We ran r²SCAN on tetragonal Nb2 Rh1 Ta1 [P4_2/mmc] and found that its reflectance (λ = 450 nm) is 66 %, its reflectance (λ = 550 nm) is 66 %, its reflectance (λ = 633 nm) is 65 % and its reflectance (λ = 650 nm) is 66 %.